Simulation summary

Task: estimate the r2SCAN with half a core hole result for an O atom (neighbours Zn at 1.96 Å (which has 4 O), Zn at 2.02 Å (4 O), In at 2.24 Å (5 O), In at 2.26 Å (6 O)) in amorphous In-Zn oxide (In:Zn = 1:1) (defect-free, quenched sample 6, 1 eV broadening, energy scale calibrated to ZnO's measured peak) (remark: not checked against measurements; a learned potential made the glass).
Answer: peak cross-section of the O K-edge absorption (1st of 3 peaks) 0.95 Mb, peak cross-section of the O K-edge absorption (2nd of 3 peaks) 1.14 Mb and peak cross-section of the O K-edge absorption (3rd of 3 peaks) 1.14 Mb

Task: estimate the r2SCAN with half a core hole result for an O atom (neighbours Zn at 1.88 Å (which has 3 O), In at 2.12 Å (5 O), In at 2.19 Å (5 O); 2.44 Å from the defect) at an O vacancy (charge +2; the missing O was bonded to 1 In and 3 Zn; nearest metals In at 2.1 Å, Zn at 2.3 Å, Zn at 2.5 Å, Zn at 2.8 Å and Ga at 3.4 Å) in amorphous In-Ga-Zn oxide (In:Ga:Zn = 1:1:2) (1 eV broadening, energy scale calibrated to ZnO's measured peak) (remark: not checked against measurements; a learned potential made the glass).
Answer: peak cross-section of the O K-edge absorption (1st of 3 peaks) 1.08 Mb, peak cross-section of the O K-edge absorption (2nd of 3 peaks) 0.81 Mb and peak cross-section of the O K-edge absorption (3rd of 3 peaks) 0.82 Mb

Q: What does r2SCAN with half a core hole give for an O atom (neighbours In at 2.04 Å (which has 4 O), In at 2.12 Å (5 O), In at 2.15 Å (5 O); 2.58 Å from the defect) at an O vacancy (charge +2; the missing O was bonded to 3 In; nearest metals In at 2.4 Å, In at 2.5 Å, In at 3.0 Å, Zn at 3.1 Å and In at 3.2 Å) in amorphous InGaZnO_x (In/Ga/Zn molar ratio 3/1/1) (convolved with a 1 eV broadening function, energies calibrated on the observed peak of ZnO) (remark: not checked against measurements; a learned potential made the glass)?
A: The peak cross-section of the O K-edge absorption (1st of 2 peaks) is 1.18 Mb and the peak cross-section of the O K-edge absorption (2nd of 2 peaks) is 0.90 Mb.

Task: estimate the r2SCAN with a full core hole result for an O atom (neighbours Ga at 1.83 Å (which has 4 O), Zn at 1.99 Å (4 O), Zn at 2.02 Å (4 O), Zn at 2.27 Å (5 O)) in amorphous gallium-zinc oxide (1:5 Ga:Zn) (defect-free, melt-quenched sample 6, broadened by 1 eV, energy scale aligned to the experimental peak of ZnO) (remark: not checked against measurements; a learned potential made the glass).
Answer: peak cross-section of the O K-edge absorption (the only peak) 0.98 Mb